| compound | symmetry | theory | volume [Å³/atom] |
|---|---|---|---|
| MoFe$_{2}$Ge | Ama2 | PET-OMat-S (machine-learned potential) | 13.2 |